Calculated properties

r2SCAN meta-GGA predicts that Nb5Pd4Au (space group P4/mmm) has a volume of 16.3 Å³/atom. r2SCAN meta-GGA predicts that YNiIn4 (space group Cmcm) has a states at the Fermi level of 0.30 per eV per atom.